Computed values

hydrogenated a-Si containing 10 atomic percent hydrogen (represented by H$_{12}$Si$_{108}$), reaction Si-Si + HBr → Si-Br + H-Si of one molecule with one Si-Si bond, at one 2.33 Å bond picked for a low transition state, with the attacked Si bonded to 4 Si, and the leaving Si to 4 Si at angles of 89°, 111° and 134° to the bond, at the transition state; r2SCAN+rVV10 (remark: a learned potential made the glass; other bonds change too; the attacked bond doesn't fully break); Bader atomic charge Q of the attacked silicon centre 0.22 e; QTAIM charge of the leaving Si atom 0.25 e; Bader charge of the bromine from the molecule -0.56 e; Bader charge on the transferred H atom -0.57 e
α-cristobalite SiO2(101) with 4.9 single silanols per nm², band of the O-H stretch of weakly hydrogen-bonded OH bonded to Si (the lower in wavenumber of 2 such; one mode per cell) at the reacting site after the step O-SiMe3* + AlMe3 → O-AlMe2* + SiMe4 (earlier: SiMe3(NMe2) binds at O-H and loses NMe2 as HNMe2), 1.6 nm² cell; GGA-PBEsol (remark: such values missed their lab check in r2SCAN+rVV10; the product may have lower forms); vibrational frequency in the harmonic approximation 3562 cm-1
a-Ga-Zn-O (cation ratio Ga:Zn = 2:1), O atom (bonded to 2 Ga and 2 Zn; 2.91 Å from the defect) (the higher in coupling of 2 such) at an O vacancy holding one H (charge +1; as H on metal; the missing O was bonded to 3 Ga; nearest metals Ga at 1.6 Å, Ga at 2.7 Å, Ga at 3.2 Å, Ga at 3.4 Å and Zn at 3.4 Å); r²SCAN (remark: such values missed their lab check; a learned potential made the glass); ¹⁷O quadrupolar coupling constant C_Q 2.35 MHz; electric-field-gradient (EFG) asymmetry η 0.28
amorphous InGaZnO$_{4}$ generated with a cooling rate of 270 K/ps, In atom (bonded to 6 O; 3.73 Å from the defect) at an O vacancy holding one H (charge -1; as H on metal; the missing O was bonded to 1 In, 1 Ga and 2 Zn; nearest metals Ga at 1.7 Å, Zn at 1.9 Å, In at 2.1 Å, Zn at 2.2 Å and Zn at 3.4 Å); HSE06 on r2SCAN geometries (remark: such values missed their lab check, which had only other elements; a learned potential made the glass; metals trap two of the electrons, and in HSE06 such forms are almost never as stable as charge +1); ¹¹⁵In NQCC (C_Q) -128 MHz
interstitial F in amorphous In-Zn-O with an In/Zn atomic ratio of 1/5, site where it relaxes to a fluoride ion in the -1 charge state, d(F–Zn) = 2.12, 2.15, 2.19 Å, E$_{F}$ = E$_{C}$, μ_F = ½E(F$_{2}$); HSE (remark: a learned potential made the glass; not checked against measurements; one site in one model); E$_{form}$, charge state -1 -3.01 eV
dissociation of adsorbed CNH$_{2}$ into CNH* and H* on Al-terminated Ni$_{2}$Al$_{3}$(10$\bar{1}$1); r2SCAN+rVV10//rev-vdW-DF2 (remark: the same calculation in rev-vdW-DF2 missed its lab check); energy barrier for the surface reaction from the adsorbed initial state 1.85 eV
unsupported (100) thin film of polar orthorhombic HfO$_{2}$ (space group Pmn21) with a thickness of 8 metal-atom layers, indexing cell 3.4 Å × 5.1 Å × 3.8 Å, H$_{2}$O uptake of 2 per 39 Å² per side; one-shot HSE06 on r2SCAN+rVV10 orbitals and geometries (remark: this method missed its lab check; sensitive to the arrangement of H; the k-mesh can miss a band edge); ionization energy from the bulk VBM averaged over both surfaces 7.67 eV
the gas-phase protolysis Rh(CH2CHCHCH2)Cp + HI → Rh(CH2CHCHCH2)I + CpH; CCSD(T)//ωB97X-D3(BJ) (remark: the same calculation in ωB97M-V missed its lab check on transition metals' reaction enthalpies); Δ$_{r}$H(298 K) 73.5 kJ mol⁻¹
third transition state in the aqueous cleavage of the Si-Sb bond of SiF3-SbH2 (a cluster model of antimony-doped silicon) by water, 3 further explicit waters, in pure water, associative path; at this point: 3 H transfers; B3LYP-D4/C-PCM; distance between the central Si and the leaving Sb 4.355 angstrom; abs(ν$_{imag}$) 1094 cm-1
InF$_{3}$(01$\bar{1}$2), reaction In(CH3CN)2* + 3 F* → In vacancy + InF3(CH3CN)2(g) at a top In atom (originally bonded to 6 F), simulation cell with a 1.17 nm² cross-section parallel to the surface; ωB97M-V//r2SCAN+rVV10 (remark: not checked against measurements; a state may be metastable); desorption energy of the etching product 3.93 eV
amorphous Ru$_{36}$Al$_{54}$O$_{10}$ (a-Ru$_{36}$Al$_{54}$O$_{10}$), melt-and-quench structure, atoms held fixed; r2SCAN + Kubo-Greenwood on PBEsol geometries (remark: this method missed its lab check on glasses; the true value may be far higher, owing to localization; its elements have begun to separate, so it may depend on the cell's size; a learned potential made the glass); residual resistivity 346 uOhm cm
LaAlO$_{3}$ (amorphous), one Kr atom; transition-state theory on PBE0-D3(BJ) on r2SCAN+rVV10 geometries (remark: not checked against measurements; a learned potential made the glass; uncertain by an order of magnitude or more; a real film may be far more permeable; in some cells a lower path may be missing, or what the saddle joins is unconfirmed, or the barrier is only a lower bound for its path); log10 of the permeability coefficient in mol/(m·s·Pa) at infinite dilution and 25 °C, median over 5 simulation cells -89.3; log10 of the permeability coefficient in mol/(m·s·Pa) at infinite dilution and 200 °C, median over 5 simulation cells -61.7; log10 of the permeability coefficient in mol/(m·s·Pa) at infinite dilution and 400 °C, median over 5 simulation cells -47.8
Ge (Fd$\bar{3}$m), S on Ge's site at the perfect screw dislocation, Burgers vector 1/2⟨110⟩, line along ⟨110⟩, core structure: glide set, reconstructed with a double period, one defect per 16.1 Å of line; dielectric-dependent r2SCAN hybrid on r2SCAN geometries (remark: the same calculation in r2SCAN missed its lab check in Si; the clean core has a lower form, which was corrected for; an electronic state is unsure); binding energy to the dislocation, positive if they attract, Fermi level 48% of the way up the gap, charge 0 at the core and +1 in the bulk 1.57 eV
the gas-phase oxidative addition Ni(CO)3 + H2S → NiH(SH)(CO)3; PBE0-D3(BJ)//ωB97X-D3(BJ) (remark: the same calculation in ωB97M-V missed its lab check on activation energies); ΔH‡(298 K) relative to separated reactants on the singlet surface 88.6 kJ mol⁻¹
O_ad on the Si-terminated Mo$_{3}$Si(110) slab already carrying 11.1 C adatoms per nm², 1.35 nm² of surface per periodic cell; rev-vdW-DF2 (remark: the surface itself rearranges; the layer rearranges into a lower form than its reference; may include a further rebuilding of the surface); shortest O–Si bond length between adsorbate and surface 1.66 angstrom; shortest O–Mo bond length between adsorbate and surface 2.12 angstrom
a-In-Zn-O (cation ratio In:Zn = 1:1), Zn atom (bonded to 4 O; 2.70 Å from the defect) at an O vacancy with one H 2.2 Å away (charge -1; as H on metal; the missing O was bonded to 2 In and 1 Zn; the metals nearest to the vacant site are Zn at 1.7 Å, In at 1.7 Å, In at 1.9 Å, Zn at 3.1 Å and Zn at 3.5 Å); r²SCAN (remark: such values missed their lab check; a learned potential made the glass; it may ionize in a larger cell; metals trap two of the electrons, and in HSE06 such forms are almost never as stable as charge +1); zinc-67 quadrupolar coupling C_Q -16.7 MHz; electric-field-gradient (EFG) asymmetry η 0.83